Computed values

Task: estimate the r2SCAN result for an In atom (bonded to 4 O; to 5 O without the defect; 2.68 Å from the defect) at interstitial H (charge -1; as H on metal; nearest metals Ga at 1.8 Å, In at 2.0 Å, In at 2.7 Å, Ga at 3.2 Å and In at 3.4 Å) in amorphous indium-gallium oxide (1:2 In:Ga) (remark: such values missed their lab check, which had only other elements; a learned potential made the glass; usually not the lowest form at this charge).
Answer: quadrupole coupling constant C_Q of ¹¹⁵In 392 MHz and quadrupole asymmetry parameter η 0.28

Task: estimate the r2SCAN on r2SCAN+rVV10 geometries result for reacted SiMe3Cl (split into C3H9Si (on F) and Cl (on Al)) on (0001)-oriented AlN with three-quarters of a monolayer of fluorine atoms, referenced to the topmost aluminum layer (adsorbed at a surface density of 1.00 × 10¹⁴ per cm²) (remark: the slab has an unscreened polarization field; other products may be lower).
Answer: adsorbate-induced vacuum level shift relative to the adsorbate-free surface -0.05 eV

Task: estimate the PBEsol on HSE06 geometries result for C on O's site next to Nb on Zr's site in monoclinic ZrO2 (P21/c) (charge -2, spin 1/2, on the O site with 4 Zr at a mean 2.21 Å, about C1 symmetry, nucleus: O with 3 Zr at 2.14 to 2.25 Å and 1 Nb at 2.20 Å, 2.2 Å from the atom with the most spin).
Answer: isotropic hyperfine parameter a for ¹⁷O -1.07 MHz, A_dip(¹⁷O) (A∥ = A_iso + 2A_dip) -3.87 MHz, ¹⁷O CQ -1.17 MHz and local spin population from Voronoi analysis 0.036 electrons

Task: estimate the DD-RSH-CAM result for substitutional calcium on the dysprosium site in cubic dysprosia (at the 8a Wyckoff position with 6 O nearest neighbours, average distance 2.28 Å) (remark: the host's gap may be too wide; this method missed its lab check; 4f levels left out).
Answer: (+1/-1) thermodynamic transition level above the valence band edge 1.73 eV and (+1/-1) thermodynamic transition level below the conduction band edge 4.99 eV

Task: estimate the HSE06 result for a threefold-coordinated Ge atom with one dangling bond and three Ge neighbours, near the interface between HfO2 and Ge(001) (0.7 Å into the Ge from interface 2, the lower (001) face of Ge against HfO2, total charge 0, reaction: among the atoms of Ge• + HCl, a step that breaks Ge-Ge, Hf-O and O-H and forms Ge-H and Hf-Cl) (remark: one path at one site in one model; an end point may not be fully relaxed; not checked against measurements).
Answer: EIS − E(DB⁰) − E(HCl, gas) -1.30 eV

Q: What does DD-r2SCAN give for the nitrogen–zinc complex (N_O–Zn_Ga) in monoclinic gallium(III) oxide (minimum-energy configuration at every charge state) (remark: the pair may not be bound; not checked against measurements)?
A: The trace of the relaxation volume tensor for q = -1, EF at the VBM is 5.9 Å^3 and the defect relaxation volume in charge state -1 at EF = E_CBM is -1.3 Å^3.

Task: estimate the ωB97X-D3(BJ) result for gaseous RhClF2.
Answer: dipole moment 1.71 D

Task: estimate the r2SCAN+rVV10 result for initially bare Cu2O(111), after adsorbing 4.8 HCl per nm² (1.24 nm² cell) (remark: a rebuilt layer, which a real surface needn't reach).
Answer: ⟨q_Bader⟩ before modification, surface Cu sites taking up 1 added Cl 0.51 e, average Bader charge on surface Cu atoms with 1 added Cl, after surface modification 0.51 e, mean length of the intact back bonds to Cu, O before the modification (surface Cu bonded to 1 Cl of the added atoms) 2.422 Å and mean length of the intact back bonds to Cu, O after the modification (surface Cu bonded to 1 Cl of the added atoms) 2.584 Å